- amorphous SiO2 with 4.1 OH/nm², reaction O-H* + HfCp(OMe)3 → O-Hf(C5H5)(OMe)2* + MeOH (HfCp(OMe)3 = (cyclopentadienyl)trimethoxohafnium) at a full inhibitor layer of (dimethylamino)trimethylsilane (bound by SiMe3(NMe2) + H* → SiC3H9* + C2H7N; 2.8 per nm²), less one molecule per cell,, 1.45 nm² supercell: optB88-vdW//r2SCAN+rVV10 (remark: not checked against measurements; one patch of a glass that a learned potential made; the slab has a lower form) saddle-point energy relative to the isolated reactants -0.82 eV, surface reaction barrier starting from the adsorbed state 0.16 eV, transition-state destabilization by the inhibitor (positive if raised), inhibited minus uninhibited surface at their respective best sites 0.45 eV, energy change of reaction from isolated reactants to adsorbed products -1.36 eV, ΔEr for non-interacting reactants going to non-interacting products -0.73 eV
- clean (110) facet of W, reaction Ru(EtCp)(NC4H4) → Ru(EtCp)* + NC4H4* (Ru(EtCp)(NC4H4) = (ethylcyclopentadienyl)(pyrrolyl)ruthenium), 1.13 nm² supercell: r2SCAN+rVV10 (remark: this method missed its lab check on barriers; a higher saddle may lie on the way) saddle-point energy relative to the isolated reactants -4.17 eV
- bare Ru(0001), reaction RuO4 → RuO3* + O* at a full inhibitor layer of 2,2,6,6-tetramethyl-3,5-heptanedione (enol) (bound by Hthd → C11H19O2* + ½ H2; 1.9 per nm²), 1.57 nm² cell: rev-vdW-DF2//r2SCAN+rVV10 (remark: not checked against measurements; from a constrained structure, not a true saddle; the inhibitors move aside, over an unknown barrier; the top may be a constrained point on the way into the layer) saddle-point energy relative to the isolated reactants -0.59 eV, transition-state destabilization by the inhibitor (positive if raised), inhibited minus uninhibited surface at their respective best sites 3.95 eV
- amorphous Si3N4 with 4.3 NH2 and 4.3 NH per nm², reaction [C5H7O2]* + Mo(NtBu)2(NMe2)2 → NMe2* + [C5H7O2]Mo(NtBu)2(NMe2) (Mo(NtBu)2(NMe2)2 = bis(tert-butylimido)bis(dimethylamido)molybdenum) at a full inhibitor layer of acetylacetone (enol) (bound by Hacac + NH2* → C5H7O2* + NH3; 3.4 per nm²), less one molecule per cell,, 1.16 nm² cell: optB88-vdW//r2SCAN+rVV10 (remark: not checked against measurements; from a constrained structure, not a true saddle; its edge-sharing tetrahedra may be unusually reactive; one patch of a glass that a learned potential made; the slab has a lower form) saddle-point energy relative to the isolated reactants 3.23 eV
- amorphous Al2O3 with 7.2 OH/nm², reaction Mo(MeCp)(CO)2(NO) → Mo(MeCp)(CO)(NO)* + CO (Mo(MeCp)(CO)2(NO) = dicarbonyl(methylcyclopentadienyl)(nitrosyl)molybdenum) at a full inhibitor layer of (dimethylamino)trimethylsilane (bound by SiMe3(NMe2) + H* → SiC3H9* + C2H7N; 2.7 per nm²), less one molecule per cell,, 1.11 nm² supercell: rev-vdW-DF2//r2SCAN+rVV10 (remark: not checked against measurements; from a constrained structure, not a true saddle; one patch of a glass that a learned potential made; the slab has a lower form; the true top may be higher) saddle-point energy relative to the isolated reactants 0.13 eV, surface reaction barrier starting from the adsorbed state 0.80 eV, transition-state destabilization by the inhibitor (positive if raised), inhibited minus uninhibited surface at their respective best sites -0.21 eV